Calculated properties

Q: What does HSE give for oxygen vacancy (V_O) close to the interface between amorphous HfO₂ and amorphous In₃GaZn₂O₈ (depth in a-HfO₂ = 0.8 Å, relative to interface 1) (remark: one site in one model; shallow levels aren't counted; the defect moves or rebonds away from this site; a lower structure may be missing)?
A: The q for E_VBM ≤ EF ≤ E_CBM in a-In₃GaZn₂O₈ is 2 e.

Q: What does HISS give for O vacancy with added F near the amorphous Al₂O₃/amorphous In₃GaZn₂O₈ interface (depth in a-Al₂O₃ = 5.2 Å, relative to interface 1) (remark: one site in one model; shallow levels aren't counted)?
A: The q for E_VBM ≤ EF ≤ E_CBM in a-In₃GaZn₂O₈ is 1 e.